Cl randomly substituted for Ni in NiAl in #221 (Ni-site fraction 12%, overall site fraction 6.1/100) was studied in LDA on PBEsol geometries (remark: many defects may have changed form on relaxing), where its density of states at the Fermi level equals 0.34 states/(eV atom).
Within PBEsol, germanium diffusion along the CSL heterointerface of Ir(111) and O-terminated low-quartz SiO2(0001) (13:4 surface unit cells, twist angle 13.9°, in-plane strain in SiO2 of -0.4% and -0.4%) (remark: the same calculation in r2SCAN missed its lab check; an idealized interface) is found to have an energy barrier for migration along [-101] of the pair formed by Ge on an Ir site and an Ir vacancy of 2.70 eV and an energy barrier for migration along [1-21] of the pair formed by Ge on an Ir site and an Ir vacancy of 2.70 eV.